Computed values

When CeLi2In intermetallic in Fm-3m is calculated with DFT-PBEsol, the density of states N(E) averaged over approximately EF ± 0.4 eV is 2.189 states/eV per atom, the degree of spin polarisation around EF is 69.00 % and the max. atomic spin moment ms is 0.845 μ_B. When Sr2CdAsSb in Cmc21 is calculated with DFT-PBEsol, the hole effective mass mh* harmonically averaged over directions is 0.248 m₀. We ran DFT-PBEsol on Hf2N2O in C2/m (biaxial ε∥ = -1%, (001) plane) and found that its hole effective mass mh* harmonically averaged over directions is 0.852 m₀, its strain energy is 3.337 meV/atom and its average in-plane stress (tensile positive) is -4.485 GPa. We ran DFT-PBEsol on Bi2YS4I in C2/m and found that its mass density is 6.260 g cm⁻³, its average nearest-neighbor distance is 2.780 Å, its unit-cell parameter a is 12.95 Å, its lattice parameter b is 3.974 Å, its cell length c is 8.532 Å and its β (conventional cell) is 113.0 deg. When the magnesium silver aluminum selenide MgAgAlSe3 in Cm is calculated with PET-OMat-S+D3(BJ) (machine-learned potential), the Voigt–Reuss–Hill shear modulus is 14.04 GPa, the Hill-averaged Young's modulus is 38.80 GPa, the VRH Poisson's ratio is 0.382, the longitudinal acoustic velocity (polycrystalline average) is 4.083 km s⁻¹, the transverse acoustic velocity vT in polycrystalline form is 1.782 km s⁻¹ and the Debye characteristic temperature from elastic data is 205.5 K. When C5H6N2O4 in P-1 (at a pressure of 1.5 GPa) is calculated with LC-ωPBE, the computed VBM–CBM gap is 10.73 eV. When the palladium sulfide PdS5 in C2/m is calculated with MN12-SX, the computed VBM–CBM gap is 1.17 eV. We ran hybrid DFT (HSE06) on CdHg3S4 in P-43m and found that its computed VBM–CBM gap is 0.80 eV. We ran r2SCAN+rVV10 on the ruthenium iron phosphide RuFeP4 in P2/m (biaxial ε∥ = +2%, (001) plane) and found that its effective mass of electrons is 1.15 m₀. We ran TASK on tetragonal strontium zirconate and found that its computed VBM–CBM gap is 4.92 eV. When ZrGe4SiN8 in I-4 is calculated with DFT (r2SCAN) (remark: doubtful: the cell is unstable against strain in DFT), the C11 is 186.3 GPa, the C12 is 251.5 GPa, the C13 is 154.5 GPa, the C33 is 240.4 GPa and the C44 is 97.27 GPa. When the lead tin selenide PbSnSe2 in Amm2 (+2% [010] uniaxial strain) is calculated with DFT (LDA), the strain energy is 1.976 meV/atom and the axial stress under uniaxial loading (tensile positive) is 1.215 GPa.